Compound  Space group  System  Functional  Remark  Result
rhombohedral Al2PSb  #160  -2% biaxial strain in the (0001) plane  PBE  -  total energy per atom referenced to zero strain 9.062 meV/atom; average in-plane stress (tensile positive) -2.878 GPa
ZrWC2  Pmm2  -3% uniaxial strain along [001]  MACE-MPA-0 (machine-learned potential)  -  total energy per atom referenced to zero strain 12.97 meV/atom; uniaxial stress (tension positive) -12.01 GPa
trigonal WSi3C4  #156  +1.5% biaxial strain in the (0001) plane  SevenNet-0 (machine-learned potential)  -  total energy per atom referenced to zero strain 4.962 meV/atom; average in-plane stress (tensile positive) 4.631 GPa
rhombohedral TaCoAl10 intermetallic  #148  -2.4% biaxial strain in the (0001) plane, other dimensions held  EAM (force field)  -  total energy per atom referenced to zero strain 13.62 meV/atom; average in-plane stress (tensile positive) -5.817 GPa
TiVCo2  Pmm2  +1.2% biaxial strain in the (001) plane  PET-OMAD-S (machine-learned potential)  -  total energy per atom referenced to zero strain 3.379 meV/atom; average in-plane stress (tensile positive) 3.620 GPa
trigonal titanium tin selenide TiSnSe4  #156  -1% biaxial strain in the (0001) plane  PET-MAD-S 1.6+D3(BJ) (machine-learned potential)  -  total energy per atom referenced to zero strain 2.175 meV/atom; average in-plane stress (tensile positive) -1.466 GPa
A15 Mo3Al  #223  +1.2% biaxial strain in the (001) plane  EAM (force field)  -  total energy per atom referenced to zero strain 6.167 meV/atom; average in-plane stress (tensile positive) 4.957 GPa
monoclinic Sn3GeSi2N8  #6  +2% uniaxial strain along [001], other dimensions held  PBE  -  total energy per atom referenced to zero strain 3.473 meV/atom; uniaxial stress (tension positive) 4.225 GPa
cubic iron lead tantalum oxide FePb2TaO6  #225  +2% biaxial strain in the (111) plane, other dimensions held  PET-OMat-S (machine-learned potential)  -  total energy per atom referenced to zero strain 4.604 meV/atom; average in-plane stress (tensile positive) 2.620 GPa
anatase titanium(IV) oxide  -  +1% biaxial strain in the (110) plane  Buckingham (force field)  -  total energy per atom referenced to zero strain 1.408 meV/atom; average in-plane stress (tensile positive) 1.982 GPa
WS2 (tungsten(IV) sulfide)  -  atomically thin sheet, -2% biaxial strain in its plane  WC  -  total energy per atom referenced to zero strain 13.88 meV/atom; mean in-plane stress (σxx + σyy)/2 (negative in compression) -3.990 N/m
monoclinic gallium aluminum nitride GaAlN2  #8  -2.4% biaxial strain in the (100) plane  CHGNet 0.3.0 (machine-learned potential)  -  total energy per atom referenced to zero strain 14.25 meV/atom; average in-plane stress (tensile positive) -8.566 GPa
2H-SiC  P63mc  +2% biaxial strain in the (11-20) plane, other dimensions held  MACE-MPA-0 (machine-learned potential)  -  total energy per atom referenced to zero strain 14.47 meV/atom; average in-plane stress (tensile positive) 10.52 GPa
tiemannite (mercury(II) selenide)  -  +1.2% biaxial strain in the (111) plane  Stillinger-Weber (force field)  -  total energy per atom referenced to zero strain 2.141 meV/atom; average in-plane stress (tensile positive) 1.006 GPa
monoclinic Si2GeO6  #5  +2.4% biaxial strain in the (001) plane, other dimensions held  rigid-ion Morse (force field)  -  total energy per atom referenced to zero strain 3.503 meV/atom; average in-plane stress (tensile positive) 1.616 GPa
monoclinic SnSi3O8  #12  +2% biaxial strain in the (010) plane  PBEsol  -  total energy per atom referenced to zero strain 8.735 meV/atom; average in-plane stress (tensile positive) 7.925 GPa
orthorhombic lead germanide PbGe7  #25  +4.5% shear strain between [100] and [010]  PET-OMat-S (machine-learned potential)  -  total energy per atom referenced to zero strain 3.718 meV/atom; shear stress 0.998 GPa
monoclinic AgCuAl intermetallic  #12  +1.5% biaxial strain in the (001) plane  r²SCAN  doubtful  total energy per atom referenced to zero strain 0.893 meV/atom
hexagonal tantalum niobium nitride TaNbN2  #187  -1% biaxial strain in the (0001) plane  PET-OMAD-S (machine-learned potential)  -  total energy per atom referenced to zero strain 4.044 meV/atom; average in-plane stress (tensile positive) -6.352 GPa
tetragonal rubidium palladium silver fluoride Rb2PdAgF6  #139  -2% uniaxial strain along [001]  PET-MAD-S 1.6 (machine-learned potential)  -  total energy per atom referenced to zero strain 1.881 meV/atom; uniaxial stress (tension positive) -1.947 GPa
orthorhombic HfGeO4 (hafnium germanate)  #65  -3% biaxial strain in the (001) plane  SevenNet-l3i5 (machine-learned potential)  -  total energy per atom referenced to zero strain 24.24 meV/atom; average in-plane stress (tensile positive) -11.98 GPa
tetragonal Fe2CoAu intermetallic  #123  -3% biaxial strain in the (110) plane  SevenNet-l3i5 (machine-learned potential)  doubtful: it relaxed to a cell whose proportions differ from the given one's by over 8%  total energy per atom referenced to zero strain 20.58 meV/atom; average in-plane stress (tensile positive) -8.298 GPa
rhombohedral indium gallium arsenide In3GaAs4  #160  +1.6% biaxial strain in the (0001) plane, other dimensions held  r²SCAN  -  total energy per atom referenced to zero strain 5.965 meV/atom; average in-plane stress (tensile positive) 2.128 GPa
orthorhombic scandium indium nitride Sc6InN7  #71  -4.5% uniaxial strain along [010]  PBE  doubtful  total energy per atom referenced to zero strain 27.04 meV/atom
trigonal Si2GeSn  #156  -1.2% biaxial strain in the (10-10) plane  GFN1-xTB (tight binding)  -  total energy per atom referenced to zero strain 2.601 meV/atom; average in-plane stress (tensile positive) -1.377 GPa
monoclinic ZrS3 (zirconium trisulphide)  #11  -2% biaxial strain in the (001) plane  r²SCAN+D3(BJ)  -  total energy per atom referenced to zero strain 8.159 meV/atom; average in-plane stress (tensile positive) -3.244 GPa
orthorhombic Ba4HfZrTi2O12  #38  -1% biaxial strain in the (100) plane  PET-OMat-S (machine-learned potential)  -  total energy per atom referenced to zero strain 2.292 meV/atom; average in-plane stress (tensile positive) -2.671 GPa
monoclinic Li2H2SeO5  #4  -2.4% uniaxial strain along [001], other dimensions held  PBEsol  -  total energy per atom referenced to zero strain 1.462 meV/atom; uniaxial stress (tension positive) -1.158 GPa
δ-NbNi3  -  +1.5% biaxial strain in the (001) plane, other dimensions held  PET-MAD-S 1.6 (machine-learned potential)  -  total energy per atom referenced to zero strain 8.000 meV/atom; average in-plane stress (tensile positive) 6.908 GPa
tetragonal strontium ruthenium tin oxide Sr2RuSnO6  #87  +0.8% biaxial strain in the (001) plane  MACE-MPA-0 (machine-learned potential)  -  total energy per atom referenced to zero strain 1.132 meV/atom; average in-plane stress (tensile positive) 1.684 GPa
rhombohedral indium gallium nitride InGaN2  #160  +0.75% biaxial strain in the (0001) plane  GFN1-xTB (tight binding)  -  total energy per atom referenced to zero strain 0.891 meV/atom; average in-plane stress (tensile positive) 1.215 GPa
WC-type tantalum(III) nitride  -  +2.4% biaxial strain in the (0001) plane, other dimensions held  MACE-MPA-0 (machine-learned potential)  -  total energy per atom referenced to zero strain 36.76 meV/atom; average in-plane stress (tensile positive) 21.77 GPa